Hf2MoWSi8 in No. 21
functional: MACE-MPA-0 (machine-learned potential)
lowest optical phonon at the zone centre (negative if imaginary): 69.99 cm⁻¹

ferrite (Fe)
functional: PBE
density of states within about 0.2 eV of the Fermi level: 0.960 states/eV per atom
mean Fermi velocity: 3.958 10⁵ m/s
spin polarisation near the Fermi level: 47.48 %
largest spin moment on one atom: 2.234 μB
expt.: ordered moment = 2.18 μB (for Fe, spin moment, 3d plus 4s, neutron diffraction)